r2SCAN meta-GGA predicts that CdPbSSe (P3m1) (on the lattice of CdHgSSe) has an average distance from each atom to its closest neighbor of 2.602 Å and an average Pb-site bond length (4 nearest neighbors) of 2.767 Å.
mBEEF gives Rb2NbSeBr3Cl2 (Fmm2) an average volume per atom of 33.4 Å^3/atom.